r²SCAN run on VPt9Zn2 (P4/mmm) finished: E_form = -0.45 eV/atom